Computed values

second intermediate in the aqueous cleavage of the Si-N bond of Si(OSiH3)2(OH)-NHSiH3 (a cluster model of silicon oxynitride) by water, 3 further explicit waters, in pure water, associative path; at this point: adduct by ωB97M-V/SMD//B3LYP-D4 -> Si-N Wiberg bond order (bond to the leaving group) 0.66, intrinsic atomic orbital charge on the central Si 1.81 e, intrinsic atomic orbital charge on the leaving N -1.14 e
alpha-quartz SiO$_{2}$(0001) bearing 9.7 geminal silanol groups per square nanometer, Cl atom (bonded to Hf; one of 4 alike) of intact adsorbed HfCl4, coverage 0.70 per nm² by HSE06 ΔSCF on r²SCAN+rVV10 geometries (remark: its lab check passed, but had no case like this) -> core-level Cl 2p3/2 binding energy (from the vacuum level of the adsorbate-free surface, calibrated to one measured line) 204.20 eV